When PrNi2Bi2 (P4/nmm, #129) is calculated with r²SCAN, the energy of formation is -0.37 eV per atom.
When Th2Ni6Ru2P (Amm2, #38) is calculated with r²SCAN, the energy of formation is -0.53 eV per atom.
We ran r²SCAN+rVV10 on Cd2Br3 (P-3m1, #164) and found that its energy of formation is -0.91 eV per atom.
When Pt15Ag4Ge5 (P-1, #2) is calculated with r²SCAN, the energy of formation is -0.25 eV per atom.